Simulation summary

Formula & Space group & Theory & Excess of the least direct gap over the band gap by HSE06 with spin-orbit coupling [eV] & Narrowing of HSE06's band gap by spin-orbit coupling [eV] \\
\hline
GaGe2NaO6 clinopyroxene & - & HSE06 with spin-orbit coupling & 0.25 & 0.00 \\
CrMgO4 & No. 63 & HSE06 with spin-orbit coupling & 0.09 & 0.00 \\
chalcostibite CuS2Sb & No. 62 & HSE06 with spin-orbit coupling & 0.04 & 0.01 \\
Al2CTe & I-42d & HSE06 with spin-orbit coupling & 0.00 & 0.13 \\